Calculated properties

## Ba3MgZn5Sb6 (P31m)
r2SCAN meta-GGA results
energy of mixing from BaZn2Sb2 and BaMg2Sb2 in the P-3m1 structure: 4.686 meV/atom